DFT results

With r²SCAN, we obtain for a neutral missing As atom (v_As) (site 1 of 2) in orthorhombic As₃K₂ (Fmmm, No. 69) (supercell of 30 atoms) a mean outward relaxation of the nearest neighbours around the defect of -0.888 angstrom and a largest atomic shift in the host crystal of 0.914 angstrom. Calculations on a neutral Pt-on-Ir antisite in BaIrPtGa2 (P4/nmm) (30-atom cell) with r²SCAN yield a mean outward relaxation of the nearest neighbours around the defect of 0.046 angstrom and a largest atomic shift in the host crystal of 0.046 angstrom.